First-principles data

Compound & Theory & Remark & Result \\
\hline
one Cd atom on defect-free freestanding single-layer 1H-WSe$_2$ & HSE06+rVV10 on r²SCAN+rVV10 geometries & not checked against measurements & penetration barrier through the sheet from the landing site 5.74 eV \\
Ru (single atom) / pristine free-standing graphene & r²SCAN+rVV10 & not checked against measurements & penetration barrier through the sheet from the landing site 7.67 eV \\
one Ta atom on suspended single-layer 1H-WS$_2$ with a vacancy cluster of one W plus its six nearest-neighbour S atoms & RPBE on r²SCAN+rVV10 geometries & not checked against measurements; the empty opening is metastable; leaving the opening costs more & penetration barrier through the sheet from the landing site 0.43 eV \\
single Cs adatom on suspended graphene containing a H-passivated divacancy, one H on each of its 4 edge atoms & HSE06+rVV10 on r²SCAN+rVV10 geometries & not checked against measurements & penetration barrier through the sheet from the landing site 8.27 eV \\
K (single atom) / free-standing 1L h-BN with one V_B & HSE06+rVV10 on r²SCAN+rVV10 geometries & not checked against measurements & penetration barrier through the sheet from the landing site 5.82 eV \\
Co (single atom) / pristine free-standing graphene & HSE06+rVV10 on r²SCAN+rVV10 geometries & not checked against measurements; assumes that the spin changes freely & penetration barrier through the sheet from the landing site 8.92 eV \\
individual In atom on a free-standing 1H-WSe$_2$ membrane with a defect cut from its upper face by removing one W and three Se atoms bonded to it & RPBE on r²SCAN+rVV10 geometries & not checked against measurements; leaving the opening costs more & out-of-plane diffusion barrier across the sheet from the top side, from the landing site 0.71 eV; permeation barrier through the sheet from the lower side, relative to the adsorption site where the atom lands 0.66 eV; energy barrier for passing through the monolayer from its lowest-energy site 0.61 eV \\
single Sb atom on freestanding pristine monolayer 1T-TiS$_2$ & HSE06+rVV10 on r²SCAN+rVV10 geometries & not checked against measurements; assumes that the spin changes freely & penetration barrier through the sheet from the landing site 3.07 eV \\
single Mn atom on free-standing graphene with a V_C monovacancy, 6% biaxial tensile strain & rev-vdW-DF2 on r²SCAN+rVV10 geometries & not checked against measurements; leaving the opening costs more & penetration barrier through the sheet from the landing site 0.86 eV \\
single Mn adatom on free-standing monolayer h-BN with an H-terminated six-atom ring vacancy (6 rim atoms, one H each) & r²SCAN+rVV10 & not checked against measurements & penetration barrier through the sheet from the landing site 1.28 eV \\
single Cd atom on freestanding pristine monolayer 1T-ZrS$_2$ & HSE06+rVV10 on r²SCAN+rVV10 geometries & not checked against measurements; may not be converged; assumes that the spin changes freely & penetration barrier through the sheet from the landing site 4.04 eV \\
one Sc atom on free-standing monolayer h-BN with a single B vacancy & HSE06+rVV10 on r²SCAN+rVV10 geometries & not checked against measurements; leaving the opening costs more & penetration barrier through the sheet from the landing site 2.10 eV \\
Rh/1T-SnS$_2$ monolayer with one upper-face S monovacancy (one Rh atom, no substrate) & rev-vdW-DF2 on r²SCAN+rVV10 geometries & not checked against measurements; a trap on the path costs more to leave; from below, a trap on the path costs more to leave & out-of-plane diffusion barrier across the sheet from the top side, from the landing site 1.43 eV; permeation barrier through the sheet from the lower side, relative to the adsorption site where the atom lands 1.50 eV \\
one Al atom on free-standing monolayer h-BN with a four-atom hole (one N and its three neighbours) whose 6 rim atoms each carry one H & rev-vdW-DF2 on r²SCAN+rVV10 geometries & not checked against measurements & penetration barrier through the sheet from the landing site 1.05 eV \\
free-standing defect-free H-phase WSe$_2$ monolayer with one Pd adatom, at 6% biaxial tensile strain & RPBE on r²SCAN+rVV10 geometries & not checked against measurements; assumes that the spin changes freely & penetration barrier through the sheet from the landing site 1.91 eV \\
one Nb atom on free-standing pristine monolayer 1H-NbS2 & RPBE on rev-vdW-DF2 geometries & not checked against measurements & penetration barrier through the sheet from the landing site 2.65 eV \\
W (single atom) / free-standing 1L h-BN with one V_N & RPBE on r²SCAN+rVV10 geometries & not checked against measurements; assumes that the spin changes freely; leaving the opening costs more & out-of-plane diffusion barrier across the sheet from the top side, from the landing site 2.74 eV; permeation barrier through the sheet from the lower side, relative to the adsorption site where the atom lands 2.74 eV \\
one K atom on suspended single-layer 1H-WSe$_2$ with two vertically aligned Se vacancies, one per face & rev-vdW-DF2 on r²SCAN+rVV10 geometries & not checked against measurements; the top is a crossing of two electronic states; the highest hop lies on one face, not in the crossing & penetration barrier through the sheet from the landing site 6.36 eV \\
one Ag atom on free-standing monolayer 1H-WSe2 with a vacancy of one W and three of its Se neighbours (cut from the upper face) & HSE06+rVV10 on r²SCAN+rVV10 geometries & not checked against measurements; leaving the opening costs more & out-of-plane diffusion barrier across the sheet from the top side, from the landing site 0.30 eV; permeation barrier through the sheet from the lower side, relative to the adsorption site where the atom lands 0.17 eV \\
one Co atom on defect-free freestanding single-layer 1H-NbS$_2$ & rev-vdW-DF2 & not checked against measurements; assumes that the spin changes freely & penetration barrier through the sheet from the landing site 1.93 eV \\
one Ca atom on free-standing pristine monolayer 1H-TaS2 & r²SCAN+rVV10 on rev-vdW-DF2 geometries & not checked against measurements; noisy, as this method makes the sheet falsely magnetic & penetration barrier through the sheet from the landing site 5.49 eV \\
one P atom on free-standing pristine monolayer h-BN & r²SCAN+rVV10 & r2SCAN+rVV10 missed the one such barrier measured; bonds of the sheet break open; the guest pulls one of the sheet's atoms from its place; the atom probably desorbs more easily than it passes; assumes that the spin changes freely & penetration barrier through the sheet from the landing site 5.90 eV \\
Na adatom on a free-standing GaSe monolayer containing a single top-layer Se vacancy & r²SCAN+rVV10 & not checked against measurements & out-of-plane diffusion barrier across the sheet from the top side, from the landing site 2.95 eV; permeation barrier through the sheet from the lower side, relative to the adsorption site where the atom lands 3.01 eV \\
one iridium atom on an unsupported 1T-HfSe$_2$ monolayer with two selenium vacancies, one on each side, at the closest possible distance & r²SCAN+rVV10 & not checked against measurements; the empty opening is metastable; leaving the opening costs more & penetration barrier through the sheet from the landing site 1.52 eV \\
one Fe adatom on free-standing monolayer 1H-MoS$_2$ with one Mo replaced by Re & RPBE on r²SCAN+rVV10 geometries & not checked against measurements & penetration barrier through the sheet from the landing site 2.19 eV \\
single Fe atom on freestanding pristine monolayer 1T-TiS$_2$ & r²SCAN+rVV10 & not checked against measurements & penetration barrier through the sheet from the landing site 1.94 eV \\
free-standing defect-free H-phase MoS$_2$ monolayer with one Ni adatom, at 2% biaxial tensile strain & rev-vdW-DF2 on r²SCAN+rVV10 geometries & not checked against measurements & penetration barrier through the sheet from the landing site 2.75 eV \\
one In atom on free-standing pristine monolayer 1H-MoSe2 & r²SCAN+rVV10 & not checked against measurements & penetration barrier through the sheet from the landing site 4.84 eV \\
single Ga adatom on free-standing monolayer h-BN containing a B monovacancy with its 3 edge atoms substituted by O & RPBE on r²SCAN+rVV10 geometries & not checked against measurements & penetration barrier through the sheet from the landing site 3.28 eV \\
single Sb atom on freestanding pristine monolayer 1T-ZrS$_2$ & r²SCAN+rVV10 & not checked against measurements & penetration barrier through the sheet from the landing site 2.90 eV \\
one Fe atom on free-standing pristine monolayer 1H-WS2 & RPBE on r²SCAN+rVV10 geometries & not checked against measurements & penetration barrier through the sheet from the landing site 2.96 eV \\
one Ir atom on free-standing pristine graphene sheet under 6% biaxial tension & rev-vdW-DF2 on r²SCAN+rVV10 geometries & not checked against measurements & penetration barrier through the sheet from the landing site 2.50 eV \\